Simulation summary

| compound | symmetry | functional | L* value | CIE a* | CIELAB b* | C* (CIELAB color) |
|---|---|---|---|---|---|---|
| Ca₄Ga₂Ge₅ | #10 | DFT (r2SCAN) | 75 | -5 | -2 | 5 |
| Ni₂PdCu₉ | #123 | DFT (r2SCAN) | 83 | 0.00 | 2 | 2 |
| Ir₅In₂B₄ | #8 | DFT (r2SCAN) | 74 | -1 | 0.00 | 1 |
| Pd₂CuP | #62 | DFT (r2SCAN) | 75 | 2 | 2 | 3 |
| Y₂Al | #194 | DFT (r2SCAN) | 73 | 4 | 2 | 5 |
| ordered BaGa₂Sn₀.₅Ge₁.₅ | #115 | DFT (r2SCAN) | 80 | -1 | -4 | 4 |
| Ni₃Pt | #44 | DFT (r2SCAN) | 86 | 0.00 | 3 | 3 |
| Pd₅AuGe | #123 | DFT (r2SCAN) | 79 | 3 | 5 | 6 |
| MgRuZn₄ | #71 | DFT (r2SCAN) | 75 | 0.00 | -3 | 3 |
| Ca₂ZrIr₄Ga₃ | #115 | DFT (r2SCAN) | 76 | 3 | 7 | 7 |
| Ba5Ga5Sb | P-6m2 | DFT (r2SCAN) | 75 | 2 | 0.00 | 2 |
| CaPdGaGe₂ | #119 | DFT (r2SCAN) | 77 | 0.00 | 0.00 | 0.00 |